Calculated properties

compound & system & theory & remark & core-level F 1s binding energy (from the vacuum level of the adsorbate-free surface, calibrated to one measured line) [eV] \\
\hline
amorphous Al$_{2}$O$_{3}$ with 7.2 OH groups/nm² & F atom (bonded to W; one of 6 alike) of intact adsorbed WF6, coverage 0.90 per nm² & PBEsol ΔSCF on r2SCAN+rVV10 geometries & its lab check passed, but had no case like this; one small patch, and a learned potential made the glass; the surface is metastable, as it has a lower form; a bond of the surface opens; less sure, as electrons probably drifted into a level that the hole pulls down & 690.86 \\